DFT results

compound  space group  system  experimental value  theory  remark  result
O2Ti(B)  C2/m, No. 12  (100) slab, 5.9 Å film  TiO2 (phase not stated): ionisation energy 7.3 eV  PBE  -  ionization potential 7.86 eV
RuCoNi  P21/m  -  -  RPBE  -  net magnetic moment 0.56 μB per atom
hexagonal HfN2Zr  P-6m2, No. 187  -  -  PBE  -  formation energy -1.72 eV per atom
Ta2O5  Cmmm  (010) surface, 13.0 Å film  -  r²SCAN  -  surface energy 0.79 J/m²
CuAu-ordered AsGa2P  P-4m2, No. 115  -  -  PBEsol+D3  -  energy of mixing from GaP and GaAs in the F-43m structure 6.666 meV/atom
monoclinic CCa4I2Te  C2/m, No. 12  (010) slab, 4.2 Å film  -  PBE  -  ionization potential 3.30 eV
face-centered cubic Ag  -  substitutional gold dopant (AuAg), 12.5% Au  -  MS2  doubtful: the k-mesh, or the interpolation on it, may be too coarse  density of states within about 0.4 eV of the Fermi level 0.283 states/eV per atom
tetragonal Ge2PbSi  P-4m2, No. 115  boron substitutional on silicon (BSi), 1 in 8  -  PBEsol  -  density of states within about 0.4 eV of the Fermi level 0.182 states/eV per atom